DFT results

Crystal & Case & Method & ⁷Li isotropic hyperfine coupling constant [MHz] & Dipolar HFCC A_dip of ⁷Li (A∥ = A_iso + 2A_dip) [MHz] & e²qQ/h for ⁷Li [MHz] & Atomic spin population (Voronoi partitioning) [electrons] \\
\hline
GaN & complex of a substitutional Li impurity at the Ga site and an interstitial Li atom, charge 0, spin 1/2, about Cs symmetry, nucleus: Li with 3 N at 1.96 to 2.05 Å, 1 Li at 2.03 Å and 4 Ga at 2.43 to 2.62 Å, part of the defect, 1.96 Å from the atom with the most spin & r2SCAN on HSE06 geometries & 5.46 & 3.39 & -0.28 & 0.022 \\